Simulation summary

Formula  Functional  Remark  Result
orthorhombic La3TaO7(110)/cubic CaF2(111)  r²SCAN+rVV10  -  work of separation W_sep 0.852 J m-2; shortest distance across the interface 2.24 Å; dipole-induced potential shift at the interface -1.15 eV
tetragonal ScVO4(100) with a tetragonal SnO2(110) overlayer  r²SCAN+rVV10 with HSE06 band edges  -  band offset VBM(SnO2) − VBM(ScVO4) 0.0715 eV; band offset CBM(SnO2) − CBM(ScVO4) -1.22 eV
cubic Ir(111)/tetragonal HfO2(101) interface  r²SCAN+rVV10 with HSE06 band edges  this method failed a lab check: a barrier's change between two metals on one substrate  electron Schottky barrier 3.08 eV; hole Schottky barrier 3.23 eV
orthorhombic RuP2(001)/cubic HfO2(111)  r²SCAN+rVV10  -  work of separation W_sep 1.24 J m-2; shortest distance across the interface 1.71 Å; dipole-induced potential shift at the interface 0.776 eV
tetragonal PdHg(101)/rhombohedral InF3(01-12), fit 3  r²SCAN+rVV10  -  shortest distance across the interface 2.27 Å; dipole-induced potential shift at the interface -0.841 eV
hexagonal InGaO3(11-20) with a cubic NaBr(100) overlayer  r²SCAN+rVV10 with HSE06 band edges  -  band offset VBM(NaBr) − VBM(InGaO3) -0.159 eV; band offset CBM(NaBr) − CBM(InGaO3) 1.88 eV
Pt3La gate electrode on ZrO2  r²SCAN  a learned potential made the glass; this method failed a lab check: effective work function on HfO₂  gate electrode EWF 4.23 eV
tetragonal TiAl(110)/cubic ZnS(110) interface  r²SCAN+rVV10 with HSE06 band edges  this method failed a lab check: a barrier's change between two metals on one substrate  electron Schottky barrier 1.14 eV; hole Schottky barrier 2.26 eV